Relaxed structures from a DFT study of octafluorocyclobutane adsorbed on bare GaAs(110)

They can include metastable forms and reference structures, such as a clean host or a free molecule. Learned potentials proposed many of the starting structures, and made any amorphous part.

A slab (As30C4F8Ga30), relaxed in r2SCAN+rVV10 with the first 24 atoms held:
72
Lattice="11.9803 0 0 0 11.2952 0 0 0 29" pbc="T T F"
As 1.997 1.584 5
As 5.99 1.583 5.001
As 9.984 1.584 5
As 1.997 7.231 5
As 5.99 7.231 5
As 9.984 7.231 5
Ga 0 0.397 5.671
Ga 3.993 0.396 5.671
Ga 7.987 0.396 5.671
Ga 0 6.044 5.671
Ga 3.993 6.044 5.671
Ga 7.987 6.044 5.671
Ga 1.996 2.787 7.159
Ga 5.99 2.787 7.159
Ga 9.984 2.787 7.159
As 0 4.211 7.239
As 3.993 4.21 7.239
As 7.987 4.21 7.239
Ga 1.997 8.434 7.158
Ga 5.99 8.434 7.159
Ga 9.984 8.434 7.158
As 0 9.858 7.238
As 3.994 9.858 7.238
As 7.987 9.858 7.238
Ga 3.996 0.004 9.227
Ga 7.987 0 9.233
Ga 11.977 0.004 9.227
As 1.997 1.436 9.235
As 5.992 1.438 9.234
As 9.982 1.437 9.234
Ga 0.002 5.64 9.237
Ga 3.993 5.64 9.236
Ga 7.987 5.64 9.234
As 1.997 7.076 9.226
As 5.992 7.073 9.23
As 9.983 7.074 9.23
As 0.004 4.214 11.239
As 3.991 4.215 11.238
As 7.987 4.21 11.235
As 4.003 9.852 11.208
As 7.987 9.858 11.226
As 11.973 9.852 11.208
Ga 1.998 2.786 11.313
Ga 5.987 2.79 11.311
Ga 9.987 2.789 11.31
Ga 1.997 8.447 11.283
Ga 5.996 8.429 11.3
Ga 9.979 8.429 11.3
Ga 4.008 0.376 12.784
Ga 7.989 0.397 12.795
Ga 11.97 0.376 12.784
Ga 7.986 6.048 12.799
Ga 0.005 6.063 12.795
Ga 3.986 6.062 12.797
As 1.998 1.535 13.446
As 1.995 7.273 13.439
As 5.989 1.579 13.468
As 9.989 1.579 13.468
As 5.99 7.239 13.467
As 9.982 7.239 13.467
F 3.441 4.219 14.948
F 0.745 4.298 15.026
C 2.902 3.937 16.145
C 1.326 3.946 16.186
F 0.782 2.822 16.645
F 3.441 2.823 16.635
F 3.422 6.27 16.61
F 0.767 6.241 16.817
C 2.933 5.15 17.149
C 1.363 5.122 17.233
F 3.549 4.886 18.302
F 0.901 4.772 18.436

A slab (As30C4F8Ga30), relaxed in r2SCAN+rVV10 with the first 24 atoms held:
72
Lattice="11.9803 0 0 0 11.2952 0 0 0 29" pbc="T T F"
As 1.997 1.584 5
As 5.99 1.583 5.001
As 9.984 1.584 5
As 1.997 7.231 5
As 5.99 7.231 5
As 9.984 7.231 5
Ga 0 0.397 5.671
Ga 3.993 0.396 5.671
Ga 7.987 0.396 5.671
Ga 0 6.044 5.671
Ga 3.993 6.044 5.671
Ga 7.987 6.044 5.671
Ga 1.996 2.787 7.159
Ga 5.99 2.787 7.159
Ga 9.984 2.787 7.159
As 0 4.211 7.239
As 3.993 4.21 7.239
As 7.987 4.21 7.239
Ga 1.997 8.434 7.158
Ga 5.99 8.434 7.159
Ga 9.984 8.434 7.158
As 0 9.858 7.238
As 3.994 9.858 7.238
As 7.987 9.858 7.238
As 1.997 1.427 9.23
As 5.991 1.43 9.227
As 9.985 1.428 9.231
Ga 0.001 5.648 9.233
Ga 3.992 5.652 9.228
Ga 7.99 5.651 9.229
As 1.996 7.085 9.233
As 5.991 7.083 9.234
As 9.985 7.085 9.234
Ga 0 11.289 9.233
Ga 3.996 11.289 9.235
Ga 7.987 11.289 9.233
As 0.002 4.211 11.225
As 3.988 4.207 11.211
As 7.995 4.208 11.213
As 0.001 9.86 11.233
As 3.997 9.862 11.238
As 7.986 9.866 11.233
Ga 1.995 2.783 11.298
Ga 5.992 2.798 11.287
Ga 9.989 2.784 11.301
Ga 2 8.438 11.308
Ga 5.994 8.437 11.31
Ga 9.982 8.44 11.308
Ga -0.001 0.403 12.798
Ga 3.998 0.414 12.794
Ga 7.981 0.413 12.798
Ga 0.003 6.045 12.792
Ga 3.984 6.029 12.784
Ga 7.999 6.032 12.786
As 5.989 1.621 13.444
As 5.99 7.194 13.447
As 1.996 1.592 13.466
As 9.985 1.593 13.467
As 2.001 7.23 13.466
As 9.986 7.229 13.465
F 7.65 9.806 14.845
F 4.995 10.056 15.224
C 7.223 9.562 16.096
C 5.661 9.604 16.299
F 7.727 0.614 16.439
F 7.78 8.444 16.557
F 5.119 8.471 16.733
C 7.38 10.784 17.074
F 5.167 0.544 17.184
C 5.844 10.713 17.402
F 8.19 10.572 18.11
F 5.601 10.255 18.635

A slab (As30C4F8Ga30), relaxed in r2SCAN+rVV10 with the first 24 atoms held:
72
Lattice="11.9803 0 0 0 11.2952 0 0 0 29" pbc="T T F"
As 1.997 1.584 5
As 5.99 1.583 5.001
As 9.984 1.584 5
As 1.997 7.231 5
As 5.99 7.231 5
As 9.984 7.231 5
Ga 0 0.397 5.671
Ga 3.993 0.396 5.671
Ga 7.987 0.396 5.671
Ga 0 6.044 5.671
Ga 3.993 6.044 5.671
Ga 7.987 6.044 5.671
Ga 1.996 2.787 7.159
Ga 5.99 2.787 7.159
Ga 9.984 2.787 7.159
As 0 4.211 7.239
As 3.993 4.21 7.239
As 7.987 4.21 7.239
Ga 1.997 8.434 7.158
Ga 5.99 8.434 7.159
Ga 9.984 8.434 7.158
As 0 9.858 7.238
As 3.994 9.858 7.238
As 7.987 9.858 7.238
Ga 3.99 0.003 9.228
Ga 7.99 0.003 9.228
As 1.994 1.437 9.234
As 5.99 1.434 9.232
As 9.985 1.437 9.233
Ga 0 5.641 9.235
Ga 3.993 5.641 9.236
Ga 7.987 5.641 9.235
As 1.996 7.075 9.231
As 5.99 7.076 9.227
As 9.985 7.075 9.231
Ga 0 11.293 9.234
As 0 4.211 11.234
As 3.996 4.213 11.236
As 7.982 4.213 11.233
As -0.001 9.859 11.229
As 3.984 9.855 11.212
As 7.996 9.854 11.212
Ga 1.999 2.79 11.31
Ga 5.989 2.783 11.309
Ga 9.981 2.79 11.309
Ga 1.992 8.43 11.302
Ga 9.988 8.428 11.303
Ga 5.99 8.45 11.283
Ga -0.001 0.4 12.796
Ga 3.984 0.383 12.784
Ga 7.994 0.383 12.784
Ga 0 6.047 12.8
Ga 3.998 6.056 12.797
Ga 7.98 6.054 12.794
As 5.989 1.547 13.449
As 5.99 7.269 13.437
As 1.999 1.583 13.468
As 9.979 1.583 13.468
As 1.996 7.238 13.467
As 9.982 7.234 13.469
F 4.659 4.303 15.011
F 7.363 4.304 14.968
C 5.24 4.628 16.178
C 6.818 4.63 16.153
F 4.712 5.757 16.648
F 7.36 5.761 16.602
F 7.376 2.323 16.733
F 4.707 2.32 16.775
C 5.26 3.448 17.221
C 6.835 3.45 17.196
F 4.742 3.78 18.405
F 7.389 3.784 18.363

A slab (As30C4F8Ga30), relaxed in r2SCAN+rVV10 with the first 24 atoms held:
72
Lattice="11.9803 0 0 0 11.2952 0 0 0 29" pbc="T T F"
As 1.997 1.584 5
As 5.99 1.583 5.001
As 9.984 1.584 5
As 1.997 7.231 5
As 5.99 7.231 5
As 9.984 7.231 5
Ga 0 0.397 5.671
Ga 3.993 0.396 5.671
Ga 7.987 0.396 5.671
Ga 0 6.044 5.671
Ga 3.993 6.044 5.671
Ga 7.987 6.044 5.671
Ga 1.996 2.787 7.159
Ga 5.99 2.787 7.159
Ga 9.984 2.787 7.159
As 0 4.211 7.239
As 3.993 4.21 7.239
As 7.987 4.21 7.239
Ga 1.997 8.434 7.158
Ga 5.99 8.434 7.159
Ga 9.984 8.434 7.158
As 0 9.858 7.238
As 3.994 9.858 7.238
As 7.987 9.858 7.238
As 1.997 1.429 9.227
As 5.992 1.428 9.231
As 9.983 1.427 9.231
Ga 7.988 5.646 9.234
Ga 3.997 5.65 9.229
Ga 11.978 5.651 9.229
As 1.998 7.081 9.232
As 5.993 7.084 9.234
As 9.983 7.085 9.233
Ga 0.001 11.288 9.236
Ga 3.994 11.289 9.234
Ga 7.988 11.289 9.234
As 4.004 4.207 11.212
As 7.988 4.211 11.229
As 11.973 4.206 11.212
As 0.005 9.86 11.235
As 3.991 9.86 11.232
As 7.988 9.858 11.233
Ga 1.998 2.802 11.284
Ga 5.996 2.781 11.303
Ga 9.981 2.781 11.303
Ga 1.998 8.431 11.309
Ga 5.989 8.437 11.309
Ga 9.987 8.437 11.309
Ga 0.008 0.407 12.796
Ga 3.99 0.406 12.793
Ga 7.989 0.398 12.799
Ga 4.003 6.03 12.785
Ga 7.988 6.047 12.796
Ga 11.974 6.03 12.784
As 1.999 1.62 13.438
As 1.998 7.196 13.449
As 5.992 1.587 13.467
As 9.986 1.587 13.468
As 5.988 7.23 13.468
As 9.989 7.229 13.468
F 3.429 9.94 14.946
F 0.727 9.958 15.042
C 2.909 10.27 16.142
C 1.333 10.277 16.197
F 3.467 0.102 16.579
F 0.821 0.113 16.679
F 3.469 7.961 16.711
F 0.801 7.97 16.801
C 1.367 9.095 17.238
C 2.941 9.09 17.184
F 3.518 9.422 18.341
F 0.872 9.427 18.432
